compound, case, functional, remark, "initial-state average ICOHP of the back bonds to Cu left unbroken, for surface Cu that gains 1 added I neighbours [eV]", "mean ICOHP of the intact Cu–Cu back bonds after modification, for surface Cu bonded to 1 added I [eV]"
"initially bare Cu(111), after adsorbing 9.1 I per nm²", 0.66 nm² cell, r2SCAN+rVV10, "a rebuilt layer, which a real surface needn't reach; from a provisional projection", -0.85, -0.84